## monoclinic ZrO₂, nickel substitutional on zirconium, charge +2, spin 1, about C1 symmetry, nucleus: O with 1 Ni at 1.92 Å and 2 Zr at 2.38 to 2.55 Å, with the most spin
hybrid DFT (HSE06) results
remark: a lower, rearranged state exists
p-orbital spin population in the atom's PAW sphere: 0.772 electrons